Ga$_2$Si$_2$Se$_7$ [C2/m] | PBEsol+D3(BJ) (remark: doubtful: the gap is so narrow that the bands may be crossed or inverted) | calculated band gap E$_g$ 0.02 eV